Computed values

compound  symmetry  system  method  remark  result
BaNbSbO6  P-31c  Cr on Nb's site  r²SCAN with HSE06 band edges  -  number of unpaired electrons in the +1 charge state 0.00; number of unpaired electrons in the 0 charge state 1; number of unpaired electrons in the -1 charge state 2
diamond cubic Si  Fd-3m  Co on Si's site  r²SCAN with HSE06 band edges  -  number of unpaired electrons in the +1 charge state 0.00; number of unpaired electrons in the 0 charge state 1
monoclinic Sr₆Sc₂Al₄O₁₅  No. 5  Fe-on-Sc substitution  r²SCAN with HSE06 band edges  further charges may be stable  number of unpaired electrons in the +2 charge state 3; number of unpaired electrons in the +1 charge state 4; number of unpaired electrons in the 0 charge state 5; number of unpaired electrons in the -1 charge state 4; number of unpaired electrons in the -3 charge state 4
monoclinic RuPSe  No. 14  I-on-Se substitution  r²SCAN with HSE06 band edges  -  number of unpaired electrons in the +1 charge state 0.00; number of unpaired electrons in the 0 charge state 1; number of unpaired electrons in the -1 charge state 0.00
orthorhombic yttrium orthoscandate  No. 62  N-on-O substitution, site 8d at 0.19 0.57 0.69  r²SCAN with HSE06 band edges  -  number of unpaired electrons in the +3 charge state 0.00; number of unpaired electrons in the +2 charge state 1; number of unpaired electrons in the +1 charge state 0.00; number of unpaired electrons in the 0 charge state 1; number of unpaired electrons in the -1 charge state 0.00
MgBe2S3  Cc  Mg vacancy  r²SCAN with HSE06 band edges  further charges may be stable  number of unpaired electrons in the +2 charge state 0.00; number of unpaired electrons in the 0 charge state 0.00; number of unpaired electrons in the -1 charge state 1; number of unpaired electrons in the -2 charge state 0.00
K2Pb(OH)6  R-3  Cl on O's site  r²SCAN with HSE06 band edges  -  number of unpaired electrons in the +1 charge state 0.00; number of unpaired electrons in the 0 charge state 1; number of unpaired electrons in the -1 charge state 0.00
In2SnO5  Cmcm  Mg on In's site  r²SCAN with HSE06 band edges  -  number of unpaired electrons in the +2 charge state 1; number of unpaired electrons in the +1 charge state 0.00; number of unpaired electrons in the 0 charge state 1; number of unpaired electrons in the -1 charge state 0.00
cubic Cd₃BeS₄  No. 215  Ni-on-Cd substitution  r²SCAN with HSE06 band edges  -  number of unpaired electrons in the +1 charge state 3; number of unpaired electrons in the 0 charge state 2; number of unpaired electrons in the -1 charge state 1
hexagonal Sr₂(NO₃)(OH)₃  No. 189  Sr vacancy  r²SCAN with HSE06 band edges  -  number of unpaired electrons in the +1 charge state 1; number of unpaired electrons in the 0 charge state 0.00; number of unpaired electrons in the -1 charge state 1; number of unpaired electrons in the -2 charge state 0.00
monoclinic InGa₃N₄  No. 8  N-on-Ga antisite, site 2a at 0.5 0 0.5  r²SCAN with HSE06 band edges  further charges may be stable  number of unpaired electrons in the +2 charge state 0.00; number of unpaired electrons in the +1 charge state 1; number of unpaired electrons in the 0 charge state 0.00
AgBSe2  I-42d  As on Se's site  r²SCAN with HSE06 band edges  -  number of unpaired electrons in the 0 charge state 1; number of unpaired electrons in the -1 charge state 0.00
orthorhombic Cu₂MgSiSe₂S₂  No. 42  vanadium-on-Mg substitution  r²SCAN with HSE06 band edges  further charges may be stable  number of unpaired electrons in the +1 charge state 2; number of unpaired electrons in the 0 charge state 3; number of unpaired electrons in the -1 charge state 4
trigonal barium borophosphate  No. 154  B self-interstitial  r²SCAN with HSE06 band edges  -  number of unpaired electrons in the +3 charge state 0.00; number of unpaired electrons in the +1 charge state 0.00; number of unpaired electrons in the 0 charge state 1; number of unpaired electrons in the -2 charge state 1; number of unpaired electrons in the -3 charge state 0.00
ZnO  F-43m  Li on Zn's site  r²SCAN with HSE06 band edges  further charges may be stable  number of unpaired electrons in the 0 charge state 1; number of unpaired electrons in the -1 charge state 0.00
Mg2Cd3Se5  I-4m2  Cd on Se's site, site 2c at 0 0.5 0.25  r²SCAN+rVV10 with HSE06 band edges  -  number of unpaired electrons in the +2 charge state 0.00; number of unpaired electrons in the +1 charge state 1; number of unpaired electrons in the 0 charge state 0.00